Calculated properties

borophosphosilicate glass with a 3:2:14 molar ratio of boron to phosphorus to silicon (model composition Si28B6P4O75), reaction P-O + HCl → P-Cl + H-O of one molecule with one P-O bond, product of attack on P bonded to 4 O at one representative 1.56 Å bond, leaving O bonded to 1 P and 1 Si, 138° bond angle at that O by r2SCAN+rVV10 (remark: the glass is a bond-switching model) -> internuclear distance r between the attacked phosphorus and the leaving oxygen 3.25 Å, distance from the molecule-derived Cl to the attacked P site 1.96 Å, r(Cl_mol···H_transferred) 3.14 Å, separation between the departing oxygen and the hydrogen being transferred 0.97 Å